{"compound": "Y2O3 glass", "system": "one N2 molecule, at one cell's bottleneck, in a ring of 4 Y and 4 O atoms, centred 1.33 Å from the nearest atom of the undisturbed glass, closest contact N to O 2.00 Å", "method": "rev-vdW-DF2 on r2SCAN+rVV10 geometries", "remark": "not checked against measurements; a learned potential made the glass; bonds of the glass change; the gas is partly an ion, which semilocal DFT favours; a lower path may be missing; counted from a lower form of the glass", "diffusion activation energy ED (maximum along the most favourable pathway through the glass, measured from the most stable site) [eV]": 3.16}
{"compound": "reaction Rh(acac)(cod)* → Rh(acac)* + cod* on Rh(211)", "system": "acac: acetylacetonate, cod: 1,5-cyclooctadiene", "method": "rev-vdW-DF2", "remark": "the barrier may be too low, as DFT didn't follow the whole path; the barrier may be far too high, as the path may not begin at the reactant's lowest pose; DFT didn't follow the whole path", "Rh–C distance in the transition state, breaking bond [Å]": 2.27, "ν‡ (magnitude of the imaginary frequency, fixed slab) [cm-1]": 71, "q_Bader(ads) at the TS [e]": -0.41, "zero-point energy contribution to the forward activation barrier [eV]": -0.01}